DFT results

Task: estimate the DFT (r2SCAN) result for intermetallic ScTiCu4Zn2 in P4/mmm, #123.
Answer: shortest Cu–Zn bond length 2.56 Å, shortest Ti–Cu bond length 2.56 Å and shortest Sc–Cu bond length 2.67 Å